DFT results

cubic perovskite BaCrO$_3$
functional: DFT-r2SCAN
magnetic moment: 0.00 μB/atom

CeSi2O6 in P-31m
functional: DFT-r2SCAN
density: 5.19 g/cm³
energy above competing phases: 112 meV/atom
cohesive energy: 6.51 eV/atom

MnRu$_2$Se$_5$ in Cmc2$_1$
functional: DFT-r2SCAN
calculated band gap: 0.06 eV

Ag$_{11}$Au$_5$Te$_8$ in C2
functional: r2SCAN+rVV10
density: 9.46 g/cm³
energy above competing phases: 21 meV/atom
cohesive energy: 3.14 eV/atom

Ga$_2$Te$_3$ in Imm2
functional: DFT-HSE06
calculated least direct gap: 1.15 eV

FeGa(112) surface in P4/mmm
functional: DFT-r2SCAN
surface energy: 1.40 J/m2

Ba$_2$Bi$_2$OSe$_4$ in P2$_1$/m
functional: DFT-r2SCAN
magnetic moment: 0.00 μB/atom

YMoSe$_3$ in P-1
functional: r2SCAN+rVV10
formation energy: -1.32 eV/atom

Y$_2$RuO$_6$ in C2/c
functional: DFT-r2SCAN
formation energy: -2.50 eV/atom

K$_2$ReCl$_2$F$_4$ in P-1
functional: DFT-r2SCAN
magnetic moment: 0.00 μB/atom

GdScUO$_6$ in Pmmn
functional: DFT-HSE06
calculated least direct gap: 3.02 eV

NbCr$_4$C$_2$N in R-3m
functional: DFT-r2SCAN
shear modulus: 114 GPa
Young's modulus: 277 GPa

SrCuCoF7 in C2/c
functional: r2SCAN+U
volume: 13.8 Å³/atom

Fe$_2$CoSb$_3$(10-10) surface in P6$_3$/mmc
functional: DFT-r2SCAN
surface energy: 0.99 J/m2

Ti$_4$Fe$_3$RuRh$_3$Sn$_4$ in P-43m
functional: DFT-r2SCAN
volume: 15.9 Å³/atom

MnRhO$_2$(SeO$_3$) in P2$_1$/c
functional: HSE06+D3
largest atomic moment: 3.36 μB
magnetisation: 0.52 T